Compound	Space group	Theory	Result
Hf2Ti3N4	P-3m1, no. 164	r²SCAN	imaginary dielectric function ε_2 (interband only) at 0.5 eV 109; imaginary dielectric function ε_2 (interband only) at 0.75 eV 54; imaginary dielectric function ε_2 (interband only) at 1 eV 30; imaginary dielectric function ε_2 (interband only) at 1.25 eV 19; imaginary dielectric function ε_2 (interband only) at 1.5 eV 15; imaginary dielectric function ε_2 (interband only) at 2 eV 11
Ba2Ru3B5	C2	r²SCAN	heat of formation -0.32 eV/atom
PtAuZn2	P4/mmm, no. 123	r²SCAN	L* 82; a* 9; b* (CIELAB color) 12; chroma (C*_ab) 15
Sb4Te3Se3	Cm	r2SCAN+rVV10	single-crystal elastic constant C44 32.7 GPa; single-crystal elastic constant C55 19.3 GPa; single-crystal elastic constant C66 15.7 GPa; single-crystal elastic constant C15 -1.8 GPa; single-crystal elastic constant C25 8.7 GPa; single-crystal elastic constant C35 -11.2 GPa
Mg3Ag4Ga	I4/mmm	r²SCAN	L* 86; a* -1; b* (CIELAB color) -6; chroma (C*_ab) 6
Pd6Zn2As	P4_2/mnm, no. 136	r²SCAN	Pd 4d projected DOS at the Fermi level (states/eV per Pd atom) 0.31; Zn 3d projected DOS at the Fermi level (states/eV per Zn atom) 0.008; As 4s projected DOS at the Fermi level (states/eV per As atom) 0.097; As 4p projected DOS at the Fermi level (states/eV per As atom) 0.54
MgSnSb	Cm, no. 8	r2SCAN+rVV10	density of states at the Fermi level with spin-orbit coupling 0.03 per eV per atom
K3La2PrS6	C2/m	r2SCAN+rVV10	⟨q_Bader⟩(K) 0.81 e; ⟨q_Bader⟩(La) 1.92 e; ⟨q_Bader⟩(Pr) 1.97 e; ⟨q_Bader⟩(S) -1.37 e